Simulation summary

Crystal; Functional; Result
Tl migration along the O-Si⁴⁺-O path at a rough Si(001)/SiO₂ interface (around site 20, Si-O-Si angles 142° and 172°); PET-MAD (a learned potential); "formation energy referenced to the atom in crystalline Si -2.19 eV; E_m 5.34 eV"
S migration along the Si⁰-Si³⁺-O pathway at the Si(111)/SiO₂ interface (model E, entry 33, Si-Si bond length 2.43 Å, Si-O-Si bond angle 131°); HSE; "formation energy referenced to the atom in crystalline Si -2.90 eV; reaction energy of the hop 3.87 eV; E_m 4.58 eV"
O–Si⁴⁺–O hop of N around site 126 (∠Si–O–Si = 162° and 131°) in a-SiO₂ with one V_O at strain ε = +1.0%; PET-MAD (a learned potential); "formation energy referenced to the atom in crystalline Si 3.06 eV; reaction energy of the hop -0.263 eV"
O–Si(IV)–O jump of magnesium around site 1 in model E of amorphous SiO₂ (∠Si–O–Si = 112° and 160°); PET-MAD (a learned potential); "formation energy referenced to the atom in crystalline Si -1.40 eV; E_m 3.24 eV"
Si hopping along Si⁰-Si²⁺-O at a Si(001)/SiO2 interface, model A (entry 38: Si-Si 2.34 Å, Si-O-Si 143°); PET-MAD (a learned potential); "formation energy referenced to the atom in crystalline Si 4.05 eV; reaction energy of the hop 0.471 eV"
Ge hopping along Si³⁺-Si³⁺-O at a Si(110)/SiO2 interface, model H (entry 10: Si-Si 2.32 Å, Si-O-Si 122°) at +4.0% strain; HSE; "formation energy referenced to the atom in crystalline Si 3.07 eV; reaction energy of the hop 0.230 eV"
O–Si⁴⁺–O migration pathway of Te around site 16 at the SiO₂/Si(001) interface (model A, Si–O–Si = 140° and 162°, strain ε = -8.0%); PET-MAD (a learned potential); "formation energy referenced to the atom in crystalline Si 2.91 eV; E_m 1.08 eV"
As hopping along O-Si⁴⁺-O at a Si(111)/SiO2 interface, model D (around 18: Si-O-Si 138° and 131°); HSE; "formation energy referenced to the atom in crystalline Si 3.68 eV; reaction energy of the hop 0.974 eV"
Sb hopping along Si⁰-Si²⁺-O at a thick Si(001)/SiO2 interface, model C (entry 30: Si-Si 2.33 Å, Si-O-Si 141°) at +5.0% strain; PET-MAD (a learned potential); "formation energy referenced to the atom in crystalline Si 2.07 eV; reaction energy of the hop -0.0782 eV"
S hopping along Si⁴⁺-Se(for O)-S(for Si⁴⁺) in amorphous SiO2, model A (across 31: Si-O-Si 142°); PET-MAD (a learned potential); "formation energy referenced to the atom in crystalline Si -0.527 eV; reaction energy of the hop 0.236 eV"
Si hopping along Si³⁺-O-C(for Si⁴⁺) at a Si(110)/SiO2 interface, model D (across 32: Si-O-Si 178°); PET-MAD (a learned potential); "formation energy referenced to the atom in crystalline Si 3.35 eV; reaction energy of the hop -1.48 eV"
P hop along an interfacial Si(III)-O-Si(III) unit in Si(110)/SiO₂ (structure E, site 21, θ(Si-O-Si) = 139°); PET-MAD (a learned potential); "formation energy referenced to the atom in crystalline Si 4.58 eV; reaction energy of the hop -0.115 eV"
atom of sodium migrating along Si(0)–Si(II)–O at the model A (001) Si–SiO₂ interface (entry 15, 2.34 Å Si–Si bond, 138° Si–O–Si angle); PET-MAD (a learned potential); "formation energy referenced to the atom in crystalline Si 1.36 eV; E_m 0.0640 eV"
O–Si⁴⁺–O migration pathway of Al around site 6 at the SiO₂/Si(111) interface (model A, Si–O–Si = 130° and 120°, strain ε = -3.0%); PET-MAD (a learned potential); "formation energy referenced to the atom in crystalline Si 1.70 eV; reaction energy of the hop 0.0665 eV"
H hopping along O-Si⁴⁺-O at a Si(111)/SiO2 interface, model E (around 1: Si-O-Si 121° and 128°) at +4.0% strain; PET-MAD (a learned potential); "formation energy referenced to the atom in crystalline Si 0.0291 eV; E_m 0.995 eV"
O migration along Si³⁺–NH–Si⁴⁺ (NH substituting for O) in model A of the Si(001)/SiO₂ interface under +2.5% strain (crossing 2, Si–O–Si angle 124°); PET-MAD (a learned potential); "formation energy referenced to the atom in crystalline Si 3.24 eV; E_m 1.21 eV"
N hopping along O-Si⁴⁺-S(for O) at a Si(111)/SiO2 interface, model A (around 19: Si-O-Si 140° and 130°); PET-MAD (a learned potential); "formation energy referenced to the atom in crystalline Si 3.10 eV; E_m 0.158 eV"
As migration along the Ge–CH₂–Si⁴⁺ path at the Si(111)/SiO₂ interface under -8.0% strain (Ge replacing Si³⁺, CH₂ replacing O, model A, across 33, Si–O–Si angle 149°); PET-MAD (a learned potential); "formation energy referenced to the atom in crystalline Si 2.62 eV; reaction energy of the hop 0.0221 eV"
O–Si⁴⁺–O migration pathway of K around site 22 at the SiO₂/Si(111) interface (model A, Si–O–Si = 141° and 128°, strain ε = -2.4%); PET-MAD (a learned potential); "formation energy referenced to the atom in crystalline Si -7.43 eV; reaction energy of the hop 4.36 eV"
silicon atom hop along the Si⁰–Sn–O path, with Si³⁺ replaced by tin, in model D of the Si(110)–SiO₂ interface (entry 7, Si–Si length 2.23 Å and Si–O–Si bond angle 127°); PET-MAD (a learned potential); "formation energy referenced to the atom in crystalline Si 0.824 eV; reaction energy of the hop 1.47 eV"
atom of bismuth migrating along Si(0)–Si(II)–O at the model A (111) Si–SiO₂ interface (entry 8, 2.41 Å Si–Si bond, 130° Si–O–Si angle); PET-MAD (a learned potential); "formation energy referenced to the atom in crystalline Si 1.83 eV; reaction energy of the hop 0.182 eV"
Si(001)/SiO₂ interfacial Pb hop (path Si(0)-Ge-O, Si(3+) replaced by Ge, model A, entry #1, Si-Si 2.39 Å, Si-O-Si 118 deg, strain +2.5%); HSE; "formation energy referenced to the atom in crystalline Si 2.61 eV; reaction energy of the hop -0.630 eV"
carbon migration via the Si³⁺–Ge–O path, with Ge substituted for one Si³⁺, in a-SiO₂ with an O vacancy (entry 6, d(Si–Si) = 2.32 Å, ∠Si–O–Si = 155°) at a strain of -1.0%; HSE; "formation energy referenced to the atom in crystalline Si 2.89 eV; reaction energy of the hop 0.664 eV; E_m 1.54 eV"
Na hopping along Al(for Si⁴⁺)-O-Si⁴⁺ in amorphous SiO2, model B (across 2: Si-O-Si 117°); PET-MAD (a learned potential); "formation energy referenced to the atom in crystalline Si -5.86 eV; reaction energy of the hop 0.187 eV"